Calculated properties

[transition-state theory on ωB97M-V//r2SCAN+rVV10] methylated amorphous SiO2 with 2.8 Si-CH3/nm² and 1.4 OH/nm² (model of SiOCH), tricarbonyl(trimethylenemethane)ruthenium adsorbed on a full inhibitor layer of octylphosphonic acid (bound by OctPO3H2 + OH* → PC8H18O3* + H2O; 0.7 per nm²), at a gas pressure of 10 Pa, in a 1.45 nm² simulation cell (remark: not checked against measurements; one patch of a glass that a learned potential made; the slab may have a lower form; with estimated vibrations): log10 θ_mol,eq (fractional, non-reactive) at 250 °C = -7.8